Calculated properties

rutile SnO2 (space group P42/mnm), In on Sn's site next to Sb on Sn's site, charge +1, spin 1/2, about Cs symmetry, nucleus: Sn with 6 O at 2.07 to 2.08 Å, 3.7 Å from the atom with the most spin
functional: HSE06 hybrid DFT
remark: the isotropic part lacks core polarization
isotropic ¹¹⁹Sn hyperfine coupling a: 12.1 MHz
axial ¹¹⁹Sn hyperfine coupling b (A∥ = a + 2b): -0.45 MHz